DFT results

Within r2SCAN meta-GGA, a (001)-oriented surface of Nb5B2HSe (space group I4/mcm, #140) (same facet, different termination) is found to have a surface formation energy of 1.47 J/m².

CaScMg7Sn (space group P4/mmm, #123) was studied in r2SCAN meta-GGA, where its shear modulus equals 19 GPa and its Young modulus equals 47 GPa.

SbAs3 (space group Cm, #8) was studied in r²SCAN+rVV10, where its E_form equals 0.02 eV atom⁻¹.

Within r2SCAN meta-GGA, Ge24N31H (space group R3m, #160) is found to have an average volume per atom of 10.0 Å³ per atom.

TiVMoN3 (space group P-62c) was studied in r2SCAN meta-GGA, where its E_form equals -1.27 eV atom⁻¹.

Within G₀W₀@r²SCAN, with the vacuum from r²SCAN, a (100)-oriented surface of Rb3BO3 (space group P21/c, #14) is found to have an electron affinity χ at the G_0W_0 level of -1.21 eV and a G₀W₀ ionization energy (IE) of the lowest-energy facet of 4.23 eV.

Within r²SCAN+U+rVV10, a (011)-oriented surface of VO[BO2F(OH)] (space group P-1, #2) is found to have a surface formation energy of 0.28 J/m².

Within r2SCAN meta-GGA, Al2Si34C35O (space group Fmm2, #42) is found to have a K0 of 223 GPa.

CdZnAsCl (space group Pna21, #33) was studied in r2SCAN meta-GGA, where its average volume per atom equals 26.0 Å³ per atom.

Within HSE06 hybrid DFT, BaYbS2 (space group R-3m, #166) is found to have a theoretical band gap of 0.74 eV.

ZnSi3C2N2 (space group P-4m2, #115) was studied in G0W0 with spin-orbit coupling, where its theoretical band gap equals 3.33 eV.

ZnSO4 (space group Pnma, #62) was studied in a search for surface states (r²SCAN) (remark: the crystal distorts in a learned potential), where its theoretical combined extension of occupied and unoccupied surface states into the gap equals 0.39 eV, its theoretical band gap narrowing due to occupied surface states equals 0.39 eV and its theoretical in-gap extent of unoccupied surface states below the bulk CBM equals 0.00 eV.